- amorphous SiO2 of low density, one CO2 molecule, at one cell's lowest site, centred 2.93 Å from the nearest atom of the undisturbed glass, closest contact C to O 2.94 Å: PBE0-D3(BJ) on r2SCAN+rVV10 geometries (remark: not checked against measurements; the glass is a bond-switching model) E(host + dissolved gas) − E(host) − E(free gas) -0.40 eV
- SF₄ on an unpassivated Si(100) wafer surface, p(2×2) with buckled dimers, non-dissociative adsorption, θ = 0.85 nm⁻²: r2SCAN+rVV10 (remark: this method missed its lab check; at best metastable, as a reacted form is lower in r2SCAN+rVV10) energy of adsorption, negative when adsorption is favorable -0.82 eV
- amorphous In-Ga-Zn oxide (In:Ga:Zn = 5:1:6), O atom (bonded to 2 In and 1 Zn; 3.11 Å from the defect) at an O vacancy (charge +2; the missing O was bonded to 4 In; nearest metals In at 1.7 Å, In at 2.1 Å, In at 2.3 Å, In at 2.5 Å and Zn at 3.2 Å): HSE06 on r2SCAN geometries (remark: such values missed their lab check; a learned potential made the glass; includes a lasting rearrangement of the glass) C_Q(¹⁷O) 3.09 MHz
- a-HfO₂ slab with 6.7 surface OH per nm², reaction O-[C3H7Cl2Si]* + HfCp(NMe2)3 → O-Hf(C5H5)(NMe2)2* + [C3H7Cl2Si]NMe2* (HfCp(NMe2)3 = (cyclopentadienyl)tris(dimethylamido)hafnium) at a full inhibitor layer of trichloro(propyl)silane (bound by Si(nPr)Cl3 + H* → SiC3H7Cl2* + HCl; 2.5 per nm²), less one molecule per cell,, 1.19 nm² supercell: ωB97M-V//r2SCAN+rVV10 (remark: not checked against measurements; one patch of a glass that a learned potential made) energy of the transition state with respect to the separated reactants 0.57 eV, surface reaction barrier starting from the adsorbed state 1.82 eV
- a-Al₂O₃ slab with 7.2 surface OH per nm², reaction O-H* + AlMe2(OiPr) → O-AlMe(OiPr)* + CH4 (AlMe2(OiPr) = isopropoxodimethylaluminium) at a full inhibitor layer of bis(dimethylamino)dimethylsilane (bound by SiMe2(NMe2)2 + H* → SiC4H12N* + C2H7N; 1.8 per nm²), 1.11 nm² supercell: optB88-vdW//r2SCAN+rVV10 (remark: not checked against measurements; one patch of a glass that a learned potential made; the slab has a lower form) energy of the transition state with respect to the separated reactants -0.98 eV, surface reaction barrier starting from the adsorbed state 0.99 eV, transition-state energy difference between the inhibited and uninhibited surfaces (inhibited − uninhibited, each at its best site) 0.83 eV, reaction energy to the adsorbed products, relative to the separated reactants -2.96 eV, overall reaction energy, separated reactants to separated products -2.60 eV
- wurtzite AlN (space group P6₃mc, hexagonal), substitutional germanium on the nitrogen site (GeN), charge +2, spin 3/2, about C3v symmetry, nucleus: N with 4 Al at 1.86 to 1.90 Å, 2.96 Å from the atom with the most spin, mean of 3 alike: r2SCAN on HSE06 geometries ¹⁴N nuclear quadrupole coupling constant -0.27 MHz, net unpaired spin inside the atomic Voronoi polyhedron 0.107 electrons
- pristine Ru(0001), reaction NH3 → NH2* + H*, 1.01 nm² supercell: optB88-vdW//r2SCAN+rVV10 (remark: not checked against measurements) reaction energy to the adsorbed products, relative to the separated reactants -1.25 eV
- diamond (C), fluorine on a lattice site (FC), charge 0, spin 3/2, about C3v symmetry, nucleus: F with 1 C at 1.35 Å, part of the defect, 2.02 Å from the atom with the most spin: PBEsol on HSE06 geometries (remark: a state with opposed spins is lower; not HSE06's ground state) net unpaired spin inside the atomic Voronoi polyhedron 0.204 electrons
- amorphous phase of In-Ga-Zn-O with 4:2:3 cation stoichiometry, O vacancy (charge +1): LAK on r2SCAN geometries (remark: not checked against measurements; a learned potential made the glass; such forms are almost never the stable ones; most sites may ionize in a larger cell) rms width of the whole ESR spectrum from In, Ga and H hyperfine splittings (mean of 18 sites) 207.7 mT, square root of the second central moment of the full In, Ga and H EPR hyperfine pattern, minimum over 18 sites 52.7 mT, SD of the complete ESR hyperfine pattern from In, Ga and H (maximum of 18 sites) 578.9 mT, 1σ scatter over 18 sites in the square root of the second central moment of the full ESR spectrum from In, Ga and H hyperfine splittings 140.7 mT
- 1T-HfS₂ (space group P3̄m1, trigonal), substitutional zirconium on the hafnium site (ZrHf): HSE06 stable dopant charge state q (the only one) 0.00 e
- β-Si₃N₄, substitutional titanium on the silicon site (TiSi), net charge 0 e: r2SCAN (remark: such values missed their lab check) initial-state Si 2p BE shift vs. pristine bulk (one atom at 3.1 Å from the defect center, lower-valued of 2 distinct environments there) -0.11 eV, mean Si 2p BE shift vs. defect-free bulk in the initial-state approximation (4 atoms 3.1 Å from the defect centre, higher-valued of 2 groups at this distance) -0.04 eV, initial-state shift in N 1s core-electron binding energy (ΔCEBE) from its perfect-crystal value, for a single atom 3.2 Å from the defect center 0.15 eV, initial-state shift in N 1s core-electron binding energy (ΔCEBE) from its perfect-crystal value, for a single atom 3.4 Å from the defect center 0.07 eV
- isolated Co adatom on Co(0001) with in-surface Ti at a concentration of 1/4 ML: r2SCAN+rVV10 (remark: not checked against measurements; the added element's arrangement is assumed) hopping barrier along the easiest diffusion direction 0.842 eV
- ligand-dissociation step Mo((CH₃)₃CN)* ⟶ Mo* + (CH₃)₃CN* at the Mo(321) surface: RPBE//rev-vdW-DF2 (remark: this method puts whole depositions too far uphill) ΔEr (each adsorbed species calculated separately) 0.20 eV
- interstitial H in amorphous In-Ga-Zn oxide (In:Ga:Zn = 1:1:2), 162-atom sample no. 4: r2SCAN + transition-state theory (remark: a learned potential made the glass; the activation energy is too high, to judge by measurements) activation energy of the defect diffusion coefficient, charge +1, 100–400 °C 1.38 eV, log10 of the diffusion pre-exponential factor D0 in cm²/s, charge state +1, 100 to 400 °C -1.6
- IrCl(CO) adsorbed on Si-terminated IrSi(011) (axes b < a < c): optB88-vdW//rev-vdW-DF2 (remark: the same calculation in rev-vdW-DF2 missed its lab check; some starts fell apart, so it may be short-lived) formation energy relative to Ir(s), CH₄(g), H₂O(g), HCl(g) and H₂(g) 0.29 eV
- gas-phase dissociative ionization e⁻ + Hf(NMe2)(OH)2 → Hf(NMe2)(OH)⁺ + OH + 2 e⁻: CCSD(T)//ωB97X-D3(BJ) (remark: not checked against measurements) minimum energy thermochemically required for the reaction at 0 K 11.62 eV
- B4 ZnO, oxygen interstitial (Oᵢ), charge +1, C1 symmetry, local vibrational mode: the only one, mainly a stretch of O-O: RPBE at r2SCAN's lattice (remark: its lab check passed, but had no case like this) wave number within the harmonic approximation 907 1/cm
- CH3C(CH)OH adsorbed on Co/Si-terminated CoSi2(110): RPBE//rev-vdW-DF2 (remark: the same calculation in rev-vdW-DF2 missed its lab check) reaction energy to form it from the gases CH₄, H₂O and H₂ 3.60 eV
- monoclinic (P21/c) HfO2 with N on 3.12% of the anion sites and F on 3.12% of the anion sites, no applied stress or strain, modeled with a Hf₃₂O₆₀N₂F₂ cell: HSE06 (remark: not checked against measurements) ⟨ε∞⟩ 4.29
- bilayer van der Waals heterostructure of PtS₂ on GaS with parallel AbbA CaB stacking, stacking notation starts at the bottom, capitals mark anions, common in-plane lattice imposed on the layers: rev-vdW-DF2 (remark: not checked against measurements) VB edge position relative to E_vac on the upper side -6.206 eV, conduction band edge Ec relative to the vacuum level on the upper side -4.810 eV
- wurtzite GaN with Nd on 16.7% of the cation sites, stress-free, one quasi-random Ga40Nd8N48 cell: HSE06 (remark: not checked against measurements) electromechanical coupling coefficient k_t² 3.1 %
- am-In₂O₃, In atom (bonded to 6 O; 3.87 Å from the defect) at an O vacancy holding one H (charge -1; as H on metal; the missing O was bonded to 3 In; nearest metals In at 1.8 Å, In at 1.9 Å, In at 2.2 Å, In at 3.5 Å and In at 3.5 Å): r2SCAN (remark: not checked against measurements; a learned potential made the glass; it may ionize in a larger cell; metals trap two of the electrons, and in HSE06 such forms are almost never as stable as charge +1; without the cell's charged background, about 0.2 eV higher per unit of positive charge; with the core hole its sign may differ) initial-state In 1s core-level binding energy shift relative to the In average in the defect-free film -0.10 eV, initial-state In 1s core-level shift (CLS) from the same atom's binding energy in the pristine structure 0.02 eV
- amorphous InZnO_x (In/Zn = 1/5), In atom (bonded to 5 O; 2.62 Å from the defect) at an O vacancy holding two H (charge +2; as one H on metal and a hydroxyl; the missing O was bonded to 1 In and 3 Zn; nearest metals Zn at 1.9 Å, Zn at 2.2 Å, In at 2.3 Å, Zn at 2.8 Å and Zn at 3.1 Å): r2SCAN (remark: not checked against measurements; a learned potential made the glass; without the cell's charged background, about 0.2 eV higher per unit of positive charge; with the core hole its sign may differ) initial-state In 1s core-level binding energy shift relative to the In average in the defect-free film -0.28 eV, initial-state In 1s core-level shift (CLS) from the same atom's binding energy in the pristine structure 0.29 eV
- HfZrO₄ (space group Pc, monoclinic), aluminum–hydrogen defect pair (Al_Hf–Hᵢ), polar orthorhombic phase, Hf and Zr in alternate (001) planes, charge -2, C1 symmetry, local vibrational mode: the highest of 3: r2SCAN fraction of the mode's kinetic energy localized on the defect's H atom 0.98